DFT results

r2SCAN run on HfZrCS (R3m), neutral zirconium vacancy defect, calculated in a cell of 28 atoms finished: average outward relaxation of the first-neighbor shell around the defect = 0.094 angstrom, largest displacement of a host atom = 0.098 angstrom